DFT results

At the PBEsol level, the hexagonal Co(11-20) surface [No. 191] (thickness t = 9.7 Å) shows a density of states within about 0.2 eV of the Fermi level of 0.966 states/eV per atom, a spin polarisation near the Fermi level of -64.85 % and a largest spin moment on one atom of 1.835 μB.
According to HSE06, the tetragonal SrCu4Sn2(101) surface [No. 140] (thickness t = 5.6 Å) has a calculated band gap of 0.00 eV.
At the PBEsol level, Si-site Sb in tetragonal Fe6CoSi [No. 123] (substitution level 1/4) (remark: doubtful: the average over energy may be far from the value at the Fermi level itself, and can even change the other way) shows a density of states within about 0.4 eV of the Fermi level of 0.866 states/eV per atom and a spin polarisation near the Fermi level of -13.23 %.
At the r²SCAN level, Sr-site Ca (site 2 of 2) in α-SrSiO3 [No. 15] (substitution level 1/6) shows a substitution energy of 0.18 eV.
According to r2SCAN+rVV10, Cu8Sn3 [C2/m] has a density of states within about 0.4 eV of the Fermi level of 0.283 states/eV per atom.
According to HSE06, tetragonal Ac4Cu4O4SeS3 [No. 107] has a lattice constant a of 5.813 Å, a lattice constant c of 17.57 Å, a density of 7.838 g/cm³, a mean distance to the nearest neighbour of 2.441 Å and a mean distance from Cu to its 6 nearest neighbours of 2.569 Å.
According to HSE06, Ta-site Mg (site 2 of 2) in monoclinic TaSe3 [No. 11] (substitution level 1/8) (remark: doubtful: it includes the strain energy of another functional's geometry) has a substitution energy of 2.05 eV.
At the r2SCAN+D3(BJ)-ATM level, the thenardite-type Cd2SiO4(001) surface (thickness t = 8.9 Å) shows an electron affinity of 5.11 eV.
According to HSE12s, Ca-site Fe in cubic pyrochlore Ca2Ta2O7 (substitution level 1/8) (remark: doubtful) has a calculated widest gap near the Fermi level of 3.084 eV.
According to r²SCAN, the rhombohedral LaFe2Si(11-20) surface [No. 166] (thickness t = 8.1 Å) has a calculated band gap of 0.00 eV.
At the r2SCAN+D3(BJ)-ATM level, a neutral missing Zn atom (next to 12 Zn) in cubic RhZn7 [No. 225] (32-atom supercell) shows a density of states within about 0.4 eV of the Fermi level of 0.341 states/eV per atom.
At the DD-RSH-CAM level, Mn-site Cu (9-fold site) in triclinic Ca2Mn2O2SSe [No. 1] (substitution level 1/8) shows a calculated gap between filled and empty levels of 3.196 eV, a net spin moment of the cell of 4 μB and a largest spin moment on one atom of 4.257 μB.
According to r²SCAN, Nb-site Bi in ferroelectric LiNbO3 [No. 161] (substitution level 1/8) has a substitution energy of 7.49 eV.
At the PBEsol level, tetragonal Cs2KMoBr4Cl2 [No. 139] shows a volume of 34.0 Å³ per atom.
At the vdW-DF3-opt2 level, Te-site I in rhombohedral ordered ScTe0.5Se0.5 [No. 160] (substitution level 1/7) shows a density of states within about 0.4 eV of the Fermi level of 0.607 states/eV per atom.
At the HSE06 level, the tetragonal Co2PtNi(100) surface [No. 139] (thickness t = 7.2 Å) (remark: doubtful: it includes the strain energy of another functional's geometry) shows a surface energy of 1.53 J/m².